Calculated properties

Calculations on the La2 O6 Sn1 Zn1(101̄4) surface in #148 (outermost layer 2 O, subsurface La₂ZnSnO₂) with r²SCAN yield a depth of empty surface states below the conduction band minimum of 0.88 eV and an azimuthally averaged tensile surface stress of 1.5 N/m.
Calculations on diffusion of interstitial Pd in Ca1 Pd2 Si2 in #139 (path: the easiest) with r²SCAN on a learned potential's paths yield a migration energy of 0.53 eV.
Calculations on Ti on Hf's site next to a vacancy of Hf in HfSiO4 in I41/amd with HSE06 (remark: Ti_Hf–v_Hf(-4) may not be converged; v_Hf(-4) may not be converged) yield a binding energy (Fermi energy at mid-gap, positive if bound) of 0.56 eV.
Calculations on Eu_Mg in Al2 Mg1 S4 in #62 (in the growth that favours it most) with r²SCAN with HSE06 band edges yield a formation energy ΔEf with the Fermi level at the center of the bandgap of 1.09 eV.